DFT results

When In on Sn's site in rutile SnO2 (P42/mnm) (charge 0, spin 1/2, about Cs symmetry, nucleus: Sn with 6 O at 2.01 to 2.17 Å, 2.17 Å from the atom with the most spin) is calculated with r²SCAN on HSE06 geometries (remark: the isotropic part lacks core polarization), the a_iso(¹¹⁹Sn) is 120 MHz and the anisotropic ¹¹⁹Sn hyperfine coupling constant b (A∥ = a + 2b) is 4.74 MHz.

When the Sn_Hf-Liᵢ complex in monoclinic HfO₂ (charge 0, spin 1/2, about C1 symmetry, nucleus: Sn with 6 O at 2.05 to 2.45 Å and 1 Li at 2.40 Å, part of the defect and with the most spin) is calculated with r²SCAN on HSE06 geometries (remark: this charge is never the stable one; the isotropic part lacks core polarization), the a_iso(¹¹⁹Sn) is -25425 MHz and the anisotropic ¹¹⁹Sn hyperfine coupling constant b (A∥ = a + 2b) is -106 MHz.